| Crystal | Symmetry | Case | Method | Cleaving energy [J m-2] |
|---|---|---|---|---|
| CdI2-type HfS2 | - | 2D sheet, 1 monolayer | PBE+D3(BJ) | 0.39 |
| Pt2Se3Te | P3m1, No. 156 | 2D sheet, 3L | PBE+D3(BJ) | 0.81 |